Calculations on polar orthorhombic (Pca21) ZrO2 with Ga on 6.25% of the cation sites and compensating vacancies on 1.56% of the O sites ((001) film at -3% biaxial strain, one quasi-random Zr30Ga2O63 cell, single domain, axis 1 the long one and 3 along the polarization as counted from fluorite) with DFT (LDA) (remark: not checked against measurements) yield a stiffness tensor element c11 of 436 GPa, a stiffness tensor element c22 of 411 GPa, a stiffness tensor element c33 of 447 GPa, a stiffness tensor element c23 of 171 GPa, a stiffness tensor element c13 of 150 GPa and a stiffness tensor element c12 of 225 GPa.
With DFT (LDA), we obtain for the polar Pca2₁ phase of Hf0.5Zr0.5O2 with 6.25 cat.% Ho and compensating vacancies on 1.56% of O sites (stress-free, one Hf15Zr15Ho2O63 SQS, monodomain, 1 = long axis, 3 = polarization direction with fluorite as the nonpolar reference) (remark: not checked against measurements) a stiffness tensor element c11 of 395 GPa, a stiffness tensor element c22 of 390 GPa, a stiffness tensor element c33 of 379 GPa, a stiffness tensor element c23 of 134 GPa, a stiffness tensor element c13 of 133 GPa and a stiffness tensor element c12 of 166 GPa.